Computed values

Within DFT-PBEsol, a (10-10)-cut slab of InSb (thickness t ≈ 12 Å) is found to have an IP of 4.58 eV. The (10-10) surface plane of ordered ZnS0.5Se0.5 (space group P6_3mc) (film 6.8 angstroms in thickness) was studied in HSE06@PBE, where its conduction band minimum below the vacuum level equals 3.61 eV. The (100) surface plane of rutile VO2 (film 9.1 angstroms in thickness) was studied in DFT (LDA) (remark: doubtful), where its work function φ equals 5.98 eV. When VO2 (P21/c) is measured, the work function is 4.81 eV. Within LAK, Si_Al in MoSi2-type Cr2Al (20% Si doping) is found to have a density of states within about 0.4 eV of the Fermi energy of 0.658 states/eV per atom. Within DFT (LDA), the (010) surface plane of ordered In0.4Ga0.4Al0.2P (space group Imm2) (film 7.9 angstroms in thickness) (remark: doubtful: it includes the strain energy of another functional's geometry) is found to have a specific surface energy of 0.89 J m-2. ordered Sc0.75In0.25N (space group Pm-3m) was studied in DFT-HSE06, where its computed bandgap equals 1.49 eV. Within revPBE+D3(BJ), the (110) surface plane of chalcopyrite MgSiAs2 (space group I-42d) (film 6.3 angstroms in thickness) (remark: doubtful: it includes the strain energy of another functional's geometry) is found to have a specific surface energy of 0.99 J m-2. Within MACE-MPA-0 (machine-learned potential), GeSiN2S (space group Cm) is found to have a formation energy of -0.52 eV/atom. The (010) surface plane of monoclinic HfO2 (film 10.3 angstroms in thickness) was studied in optB88-vdW, where its IP equals 3.77 eV. CoNiGeSi (space group Pmc21) was studied in DFT-PBEsol, where its lattice parameter a equals 3.232 Å, its unit-cell edge length b equals 5.821 Å, its length of lattice vector c equals 5.236 Å, its density ρ equals 7.363 g/cm³, its average nearest-neighbor distance equals 2.287 Å and its minimum distance between any two atoms equals 2.273 Å. Neutral v_Ga in Mg2GaVP4 (space group I-4) (simulation box of 32 atoms) was studied in DFT-PBEsol, where its computed energy separation between the highest filled and lowest empty states equals 0.000 eV. Within DFT-PBE, the (001) surface plane of CrB-type NiB (film 10.4 angstroms in thickness) is found to have a density of states within about 0.2 eV of the Fermi energy of 0.284 states/eV per atom. Within DFT-PBE, a neutral Co vacancy in B2 CoAl (space group Pm-3m) (32-atom cell, Al-rich) is found to have a formation enthalpy of 0.07 eV. A neutral In-on-Sb antisite in Ni2CuInSb (space group P3m1) (30-atom cell) was studied in DFT-PBEsol, where its avg. 1NN radial relaxation around the defect (+ outward, − inward) equals 0.019 Å and its maximum change in position of a host atom equals 0.081 Å. The (001) surface of Zn (space group Fm-3m) (5.8 Å film) was studied in DFT-PBEsol, where its specific surface energy equals 1.07 J m-2. When Zn (P63/mmc) is measured, the mean surface energy is 0.83 J/m² (solid at melting point). ordered Al0.5Ga0.5As (space group P3m1) was studied in SevenNet-l3i5+D3(BJ) (machine-learned potential), where its maximum zone-centre phonon frequency ω_max of the modelled cell equals 343.0 cm-1. Within r2SCAN+D4, the (100) surface plane of ordered Mg0.2Zn0.8O (space group C2/m) (film 4.3 angstroms in thickness) is found to have an IP of 5.03 eV. Within MEAM (force field), the (11-20) surface plane of TiAl (space group P-6m2) (film 7.2 angstroms in thickness) is found to have a specific surface energy of 1.77 J m-2. Within DFT-PBE, MgLu (space group P-6m2) is found to have a mean Fermi speed of 3.450 10⁵ m/s. Sr2ZnTeO6 (space group Fm-3m) was studied in PBEsol+U, where its isotropic shear modulus μ (Hill approximation) equals 75.35 GPa, its VRH Young's modulus equals 191.7 GPa, its C11 equals 212.6 GPa, its C12 equals 104.1 GPa, its C44 equals 93.88 GPa and its maximum zone-centre phonon frequency ω_max of the modelled cell equals 756.1 cm-1. A (100)-cut slab of Mg2Ge3O8 (~10 Å thick, indexed on the ordered crystal's axes) was studied in HSE06@PBE, where its conduction band minimum below the vacuum level equals 1.96 eV. The (110) surface plane of IrRhNiAl3 (space group P4mm) (film 6.3 angstroms in thickness) was studied in PET-OMat-S (machine-learned potential), where its specific surface energy equals 1.67 J m-2. A freestanding sheet of GeSb2Te4 (space group R3m) (number of layers: 1) was studied in rev-vdW-DF2, where its energy of cleavage equals 0.39 J m-2. Br_Se (site 1 of 4) in ordered MoSeTe0.25S0.75 (space group Cm) (1-in-8 replacement) was studied in PBE+D3(BJ), where its lattice parameter a equals 26.17 Å, its unit-cell edge length b equals 3.252 Å, its length of lattice vector c equals 5.614 Å, its average nearest-neighbor distance at the 3-coordinate dopant site equals 2.604 Å and its relative change in volume per atom equals -0.004 %.